DFT results

* a-InGaZnO$_4$ (low density, 5.53 g/cc), H atom (neighbours Zn at 1.68 Å (which has 2 O), Ga at 1.73 Å (3 O); nearest O at 2.58 and 2.59 Å) at an O vacancy holding two H (charge +1; as two H on metals; the missing O was bonded to 1 Ga and 2 Zn; nearest metals Zn at 1.8 Å, Ga at 2.2 Å, Zn at 2.5 Å, Zn at 3.3 Å and Ga at 3.7 Å): LAK on r2SCAN geometries (remark: a learned potential made the glass; the structure isn't a minimum in HSE06; this form is never the stable one in HSE06) ¹H isotropic hyperfine coupling constant 254 MHz, smallest-magnitude principal value of the ¹H hyperfine tensor 251 MHz, principal ¹H hyperfine coupling constant of intermediate magnitude 253 MHz, largest-magnitude principal value of the ¹H hyperfine tensor 257 MHz
* clean Cu(100), reacted O3 (split into O (on Cu) and O2 (on Cu)), areal coverage of 0.99 per square nanometer: r2SCAN on r2SCAN+rVV10 geometries (remark: other products may be lower) WF after adsorption 5.15 eV
* hydrogenated amorphous silicon nitride (SiN:H) with 20% H (modelled as Si44N62H26), reaction Si-H + H2O → Si-OH + H2 of one molecule with one Si-H bond, at one 1.48 Å bond picked for a low transition state, with the attacked Si bonded to 1 H and 3 N, and the leaving H to 1 Si: r2SCAN+rVV10 (remark: this method missed its lab check on reaction energies; the glass is a bond-switching model) ΔG of reaction with the byproduct outgassed at 25 °C, 1 bar per gas -1.25 eV, ΔG of reaction with the byproduct outgassed at 400 °C, 1 bar per gas -1.10 eV, ΔG of reaction with the byproduct outgassed at 900 °C, 1 bar per gas -0.95 eV
* gas-phase oxidative addition IrCp + SiH2Cl2 → Ir(SiH2Cl)CpCl: ωB97X-D3(BJ) Ir partial charge in the first reactant (Hirshfeld scheme) 0.05 e, Si–Cl interatomic distance for the bond undergoing reaction in the second reactant 2.04 angstrom, Mayer's bond order for the reacting silicon-chlorine bond in the second-listed reactant 1.18, Hirshfeld charge on Si in the second reactant 0.35 e
* splitting of adsorbed Ta(NH$_2$)I into adsorbed Ta(NH$_2$) and one iodine adatom on the nitrogen-terminated (10$\bar{1}$1) plane of epsilon-phase TaN: RPBE//rev-vdW-DF2 (remark: this method puts whole depositions too far uphill) energy change of the surface reaction, each species adsorbed on its own 0.27 eV
* solid As4O6 (SMILES O1[As]2O[As]3O[As]1O[As](O2)O3), molecular crystal, space group Fd-3m, 2 formula units per primitive cell: rev-vdW-DF2 (remark: this method missed its lab check on differences between like compounds; this functional's sublimation energies depend on the pseudopotentials) E$_{sub}$ (no ZPE or thermal corrections) 126.3 kJ mol⁻¹, ΔH$_{sub}$(298 K) 121.8 kJ mol⁻¹, energy required to separate the crystal into isolated molecules frozen at their crystal geometry 133.3 kJ mol⁻¹, intramolecular energy change on going from the crystal conformation to the relaxed gas-phase conformation -7.0 kJ mol⁻¹
* alpha-AlF$_3$ (01$\bar{1}$2) slab with one surplus AlF$_3$ formula unit on the surface, reaction Al(PMe3)2* + 3 F* → AlF3(PMe3)2(g) at the added Al atom (originally bonded to 5 F), surface area of 1.92 nm² per cell: rev-vdW-DF2//r2SCAN+rVV10 (remark: not checked against measurements; a state may be metastable) energy to desorb the etch product 3.07 eV
* Si–Hf pair (neutral atoms, isolated), unrestricted formalism, lowest electronic state obtained: scalar-relativistic r2SCAN twice the total spin projection (2S_z) at 1.2 Å 2, twice the total spin projection (2S_z) at 1.3 Å 2, twice the total spin projection (2S_z) at 1.6 Å 2, twice the total spin projection (2S_z) at 2.2 Å 0.00
* tBuOH adsorbed on hydroxylated monoclinic HfO2(-111), with 2.3 terminal OH and 2.3 bridging OH per nm², coverage 0.76 per nm², intact: r2SCAN+rVV10 surface deformation energy 0.33 eV, energy cost of distorting the adsorbate from its free geometry to its adsorbed geometry 0.07 eV, interaction term of the adsorption energy, with adsorbate and surface in their deformed geometries -1.87 eV, nonlocal dispersion contribution to the adsorption energy -0.40 eV
* gas-phase reaction MoOF4 + Si(NH2)4 → Mo(NHSi(NH2)3)(OH)F4, second reactant: a molecular model of an amino group; surface modeled: silicon nitride: transition-state theory with Eckart tunneling on r2SCAN-D4//ωB97X-D3(BJ) (remark: not checked against measurements; another of the model's groups binds in the highest saddle, which may lie too low; part of the path wasn't followed, so the barrier may be higher) log10 of the bimolecular rate constant in cm³/(molecule·s) at 100 °C (high-pressure limit) -25.0, log10 of the bimolecular rate constant in cm³/(molecule·s) at 200 °C (high-pressure limit) -23.2, log10 of the bimolecular rate constant in cm³/(molecule·s) at 300 °C (high-pressure limit) -21.9, log10 of the bimolecular rate constant in cm³/(molecule·s) at 400 °C (high-pressure limit) -21.0
* Be/Hf co-substituted wurtzite AlN with cation-site fractions of 12.5% Be and 12.5% Hf, zero stress, one Al$_{36}$Be$_6$Hf$_6$N$_{48}$ special quasirandom structure (SQS): DFT-HSE06 (remark: the same calculation in r2SCAN+rVV10 missed its lab check; linear only in small fields) electromechanical coupling coefficient k_t² 9.7 %
* gas-phase dissociation CuCl(py) → CuCl + pyridine, py: pyridine: ωB97M-V//ωB97X-D3(BJ) (remark: not checked against measurements) bond dissociation energy (BDE) at 0 K 1.84 eV